According to r²SCAN, the (110) surface of Pb2HfTiO6 (I4mm) has a surface energy of 0.93 J m⁻².